Computed values

Q: What does HSE06 hybrid DFT give for a defect pair of a vacant gallium site and a hydrogen interstitial defect in gallium(III) nitride (GaN) (charge 0, spin 1, about Cs symmetry, nucleus: N with 3 Ga at 1.88 to 1.89 Å, 3.41 Å from the atom with the most spin)?
A: The ¹⁴N principal hyperfine coupling constant (smallest in magnitude) is 5.44 MHz, the ¹⁴N HFC principal value A_ii (second largest in magnitude) is 5.96 MHz, the largest-magnitude principal value of the ¹⁴N hyperfine tensor is 14.3 MHz and the core contribution to A_iso(¹⁴N) is -3.05 MHz.

Task: estimate the HSE06 hybrid DFT result for a carbon atom occupying an aluminum lattice site in aluminum nitride (AlN) (charge +2, spin 1/2, about Cs symmetry, nucleus: N with 3 Al at 1.88 to 1.90 Å, with the most spin).
Answer: ¹⁴N principal hyperfine coupling constant (smallest in magnitude) -13.1 MHz, ¹⁴N HFC principal value A_ii (second largest in magnitude) -13.3 MHz, largest-magnitude principal value of the ¹⁴N hyperfine tensor 99.6 MHz and core contribution to A_iso(¹⁴N) -37.2 MHz